Nb2Co3Rh3 (Pmmm) by r2SCAN -> unscreened Drude plasma energy 4.20 eV, smallest eigenvalue of the unscreened plasma frequency tensor 3.55 eV, position of the lowest plasmon resonance 9.83 eV, solar absorptance α_s (opaque) 38 %, daylight transmittance of a 10 nm film 8 %, hyperbolic spectral bandwidth Δ(ħω) 0.00 eV